{"formula": "Bi2SeTe2", "case": "sheet", "xc": "LDA", "remark": "without LO-TO splitting", "highest Γ-point phonon frequency [cm-1]": 161}
{"formula": "Sn4GeSi7", "sg": "Cm, monoclinic", "xc": "r²SCAN+rVV10", "electronic density of states near the Fermi level (within about 0.4 eV) [states/eV per atom]": 0.110}
{"formula": "lead zirconate titanate 50/50 (Pb2ZrTiO6)", "sg": "P4/mmm, tetragonal", "xc": "PBEsol", "volume per atom [Å^3/atom]": 13}
{"formula": "HfWMo2N4", "sg": "C2/m, monoclinic", "case": "+1% biaxial strain in the (001) plane", "xc": "r²SCAN", "volume per atom [Å^3/atom]": 11}